We ran r2SCAN on CdZnSeS (R3m) and found that its shear modulus of elasticity is 22 GPa and its E-modulus is 59 GPa.
We ran a search for hops corrected in HSE06 (with a learned potential, which alone relaxed some or all structures) on magnesium zinc oxide (Mg₂ZnO₃) (I4/mmm) (ion: H, by: interstitial, directions: 1) (remark: here with no correction for the supercell's size) and found that its HSE06 diffusion barrier for interstitial hydrogen along the most favourable path is 0.4 eV.
We ran r2SCAN on the (010) surface of NaHfO(AsO4) (Pna21) and found that its surface energy is 0.9 J/m².
When calcium oxide (P6₃/mmc) is calculated with r2SCAN, the splitting between the lowest and next conduction bands at the conduction band minimum is 0.95 eV, the smallest separation ΔE_min to the next band for near-edge hole states is 0.00 eV, the effective hole mass m_h* along the direction of smallest mass is 1.61 m_0, the m_h* along the heaviest direction is 1.69 m_0, the magnitude of the exchange splitting of the valence band edge is 0.00 eV and the VB1–VB2 splitting at the VBM is 0.00 eV.